{"formula": "ScZr4Tl5", "sg": "P4/mmm", "xc": "PET-OMat-S (machine-learned potential)", "single-crystal elastic constant C44 [GPa]": 56.09, "Voigt-Reuss-Hill Poisson ratio ν_VRH": 0.294, "vL (polycrystal) [km/s]": 3.530, "S-wave velocity of the polycrystalline material [km/s]": 1.905, "θD from elastic constants [K]": 222.7}
{"formula": "ordered PbS0.75Te0.25", "sg": "C2/m, monoclinic", "xc": "DFT (r2SCAN)", "average distance from the Pb site to its 6 nearest neighbors [angstrom]": 3.060}
{"formula": "CH7Ga3O", "sg": "P-1", "xc": "DFT-LDA", "theoretical direct gap Eg,dir [eV]": 2.540}
{"formula": "In3GaAl3P7", "sg": "R3m, rhombohedral", "case": "biaxially strained by -1% in the (0001) plane", "xc": "DFT (PBEsol)", "theoretical direct gap Eg,dir [eV]": 1.130}
{"formula": "Fe3Pt4Al", "sg": "Pmmm, orthorhombic", "xc": "rMGGAC", "electronic DOS in a window of about ±0.2 eV centered on the Fermi energy [states/eV per atom]": 0.525, "spin polarization P close to the Fermi level [%]": -55.95, "maximum local spin moment [Bohr magnetons]": 3.297}
{"formula": "AgNCO", "sg": "Pm, monoclinic", "case": "Pm-type order, 100% pairs of dissimilar atoms", "xc": "r2SCAN+D3(BJ)", "volume [Å³/atom]": 14.1}
{"formula": "TiMnAs", "sg": "P-62m, hexagonal", "case": "120-degree spin ordering", "xc": "DFT (PBEsol)", "remark": "doubtful: the average over energy may be far from the value at the Fermi level itself, and can even change the other way", "electronic DOS in a window of about ±0.2 eV centered on the Fermi energy [states/eV per atom]": 0.598}
{"formula": "C6Cl2N2S4", "sg": "P21/c, monoclinic", "case": "at p = 6 GPa", "xc": "DFT-LDA", "theoretical direct gap Eg,dir [eV]": 0.600}